Computed values

## V_O near the a-Al₂O₃/a-SiO₂ interface, 6.1 Å into the amorphous SiO2 from interface 1, total charge 0, reaction: among the atoms of Si-Si + H2O, a step that breaks O-H and forms Si-H
r2SCAN+rVV10 results
remark: one path at one site in one model; may include a change elsewhere in the stack; the start is hardly a minimum; not checked against measurements
energy of the initial state with respect to the neutral site plus free H₂O: -0.68 eV

## normal Al–O bond near the Al₂O₃/Si interface on the (001) face, 1.8 Å into the amorphous Al2O3 from interface 1, the upper (001) face of Si against Al2O3, total charge 0, reaction: Al-O + H2O → Al-OH + H-O
HISS results
remark: one path at one site in one model; an end point may not be fully relaxed; the path dips below its start; not checked against measurements
energy of the initial state with respect to the neutral site plus free H₂O: 0.12 eV